DFT results

- I1 Sc1 (#129): r2SCAN+rVV10 magnetic moment per atom 0.00 μ_B/atom
- As2 Hg1 O6 (#162): r2SCAN+D4 magnetic moment per atom 0.00 μ_B/atom
- Br2 Zr1 (#194): HSE06+D3 magnetic moment per atom 0.00 μ_B/atom
- MgCu2-type ZrW₂: DFT-r2SCAN magnetic moment per atom 0.00 μ_B/atom
- Ge1 Mg1 Sr3 Te2 (#129): r2SCAN+rVV10 magnetic moment per atom 0.00 μ_B/atom
- B2 Mg1 O6 Sn1 (#148): DFT-HSE06 magnetic moment per atom 0.00 μ_B/atom
- Rb₂UO₂Cl₄·2H₂O (#2): r2SCAN+rVV10 magnetic moment per atom 0.00 μ_B/atom
- N2 Sr1 (#139): r2SCAN+rVV10 magnetic moment per atom 0.00 μ_B/atom
- Cu8 Ge3 (#12): DFT-r2SCAN magnetic moment per atom 0.00 μ_B/atom
- H3 Hf1 Ni1 (#63): DFT-r2SCAN magnetic moment per atom 0.00 μ_B/atom
- CuBe (Pm-3m): DFT-r2SCAN magnetic moment per atom 0.00 μ_B/atom
- C1 Lu2 (#166): r2SCAN+D4 (remark: the magnetic order is undecided) magnetic moment per atom 0.06 μ_B/atom
- K1 La4 O4 Te3 Tl1 (#65): DFT-PBEsol magnetic moment per atom 0.00 μ_B/atom
- Ba1 N2 Si1 (#64): r2SCAN+rVV10 magnetic moment per atom 0.00 μ_B/atom
- Li3BiMg2O6 (Fddd): r2SCAN+rVV10 magnetic moment per atom 0.00 μ_B/atom
- Si3 W1 (#63): DFT-r2SCAN magnetic moment per atom 0.00 μ_B/atom
- Cs1 Cu1 Te2 Zn1 (#119): DFT-r2SCAN magnetic moment per atom 0.00 μ_B/atom
- Au1 Ga4 Ni1 (#123): DFT-r2SCAN magnetic moment per atom 0.00 μ_B/atom
- Be27S26 (F-43m): DFT-r2SCAN magnetic moment per atom 0.00 μ_B/atom
- Co1 Ni1 Sb2 (#164): DFT-r2SCAN (remark: the magnetic order is undecided) magnetic moment per atom 0.00 μ_B/atom
- O5 Pt1 Zn4 (#131): DFT-r2SCAN magnetic moment per atom 0.00 μ_B/atom
- Ba1 Mg16 Te32 Zn15 (#22): HSEsol magnetic moment per atom 0.00 μ_B/atom
- KY3In2Se6 (C2/m): DFT-r2SCAN magnetic moment per atom 0.00 μ_B/atom
- Bi3 Pt2 (#148): DFT-r2SCAN magnetic moment per atom 0.00 μ_B/atom